{"formula": "ZrSiO₄(110)/Ca₄As₂O(001)", "xc": "r²SCAN+rVV10 with HSE06 band edges", "VBO (ZrSiO₄ − Ca₄As₂O) [eV]": -4.82, "CBO (ZrSiO₄ − Ca₄As₂O) [eV]": -0.19}
{"formula": "Co(0001) on Li2O(111) (antifluorite structure)", "xc": "r²SCAN+rVV10", "remark": "this method failed a lab check: a work of adhesion's change between two substrates", "W_sep [J/m2]": 0.65, "Wad (capped at 2γ_metal) [J/m2]": 0.65, "Young contact angle θY [°]": 138}
{"formula": "Yb₃Ge₅ contact on 6H-SiC(000-1)", "xc": "DFT-r2SCAN", "specific interfacial energy [J/m2]": 2.01}
{"formula": "Ni(111) deposited on Sn-terminated Zr₂SnC(0001)", "xc": "r²SCAN+rVV10", "remark": "this method failed its lab check", "W_sep [J/m2]": 3.30, "Wad (capped at 2γ_metal) [J/m2]": 3.30, "Young contact angle θY [°]": 70}
{"formula": "Tl₂BeF₄(001)/LaTaO₄(100)", "xc": "r²SCAN+rVV10 with HSE06 band edges", "VBO (Tl₂BeF₄ − LaTaO₄) [eV]": -0.19, "CBO (Tl₂BeF₄ − LaTaO₄) [eV]": -0.12}
{"formula": "In₀.₂₅Ga₀.₇₅As₀.₁₈₇₅Sb₀.₈₁₂₅/In₀.₁₈₇₅Ga₀.₈₁₂₅As₀.₀₆₂₅Sb₀.₉₃₇₅ interface, strained to Al₀.₉₃₇₅Ga₀.₀₆₂₅Sb (001)", "xc": "HSE06 + spin-orbit coupling", "CBO (In₀.₁₈₇₅Ga₀.₈₁₂₅As₀.₀₆₂₅Sb₀.₉₃₇₅ − In₀.₂₅Ga₀.₇₅As₀.₁₈₇₅Sb₀.₈₁₂₅) [eV]": 0.120, "VBO (In₀.₂₅Ga₀.₇₅As₀.₁₈₇₅Sb₀.₈₁₂₅ − In₀.₁₈₇₅Ga₀.₈₁₂₅As₀.₀₆₂₅Sb₀.₉₃₇₅) [eV]": -0.032, "calculated band gap Eg of In₀.₂₅Ga₀.₇₅As₀.₁₈₇₅Sb₀.₈₁₂₅ [eV]": 0.265, "calculated band gap Eg of In₀.₁₈₇₅Ga₀.₈₁₂₅As₀.₀₆₂₅Sb₀.₉₃₇₅ [eV]": 0.354}
{"formula": "a-Hf₀.₆La₀.₄O₁.₅₄N₀.₁₇/GaN insulator-semiconductor interface", "xc": "r²SCAN with hybrid band edges", "remark": "a learned potential made the glass", "hole barrier height [eV]": 0.033}
{"formula": "B₆P(10-11)/MgO(100)", "xc": "r²SCAN+rVV10 with HSE06 band edges", "VBO (B₆P − MgO) [eV]": -0.68, "CBO (B₆P − MgO) [eV]": -4.17}